Task: estimate the r2SCAN+rVV10 with HSE06 band edges result for interstitial Hg (Hg_i) in HgZnSe2 (Pna2_1) (remark: further charges may be stable).
Answer: transition level ε(2+/1+) measured from the VBM 0.78 eV, transition level ε(2+/1+) measured down from the CBM 0.29 eV, transition level ε(1+/0) measured from the VBM 0.91 eV and transition level ε(1+/0) measured down from the CBM 0.16 eV

Q: What does HSE06 give for interstitial H in AuAlTe2 (P42/m) (remark: further charges may be stable)?
A: The transition level ε(1+/1-) measured from the VBM is 1.28 eV and the transition level ε(1+/1-) measured down from the CBM is 1.14 eV.